Q: What does PET-OMat-S (machine-learned potential) give for the Sn4Ni3 (001) surface (space group C2/m) (15.0 Å thick film)?
A: The specific surface energy is 0.85 J m-2.